Computed values

| Formula | Space group | Case | expt. | Functional | Remark | Result |
|---|---|---|---|---|---|---|
| (100) HfIrSi₂ surface | Pmn2₁, orthorhombic | 8.1-Å-thick slab | - | PBE | - | vacuum work function 4.5 eV |
| (100) rutile stannic oxide surface | P4₂/mnm, tetragonal | 4.8-Å-thick slab | SnO2 (P42/mnm): band gap 3.7 eV (n-type) | HSE06 | - | calculated band gap Eg 3.3 eV |
| HfZrN₂ | P-6m2, hexagonal | Zr_Hf⁰, 36 atoms per supercell, pure elements as reference | - | PBEsol | doubtful | formation energy 0.1 eV |
| (010) Ti₅CN₄ surface | Immm, orthorhombic | 6.4-Å-thick slab | - | PBE | - | vacuum work function 3.1 eV |